DFT results

Within r2SCAN+rVV10, cubic ScPtSb (100)/orthorhombic BaTiO3 (100) is found to have an interfacial work of separation of 1.08 J/m², a shortest nearest-neighbour distance across the interface of 1.99 Å and an interface dipole potential step ΔV of 0.23 eV.